First-principles data

| Formula | Space group | Case | Theory | Remark | Principal ¹¹⁵In hyperfine coupling constant of smallest magnitude [MHz] | Indium-115 hyperfine tensor eigenvalue with the second-largest absolute value [MHz] | ¹¹⁵In hyperfine A-tensor eigenvalue with the largest absolute value [MHz] |
|---|---|---|---|---|---|---|---|
| monoclinic hafnium(IV) oxide | P2₁/c, #14 | indium-on-hafnium substitution neighboring the lithium interstitial (In_Hf–Liᵢ), charge -1, spin 1/2, about C1 symmetry, nucleus: In with 7 O at 2.14 to 2.42 Å and 1 Li at 2.42 Å, part of the defect, 4.95 Å from the atom with the most spin | HSE06 | this charge is never the stable one; the isotropic part lacks core polarization | 12.3 | 12.5 | 12.6 |
| bixbyite In2O3 | Ia-3 | Ag on In's site, charge -1, spin 1/2, on the In site with 6 O at a mean 2.19 Å, about C2 symmetry, nucleus: In with 6 O at 2.15 to 2.23 Å, 3.34 Å from the atom with the most spin, mean of 2 alike | HSE06 | the isotropic part lacks core polarization | -46.6 | -47.9 | -48.8 |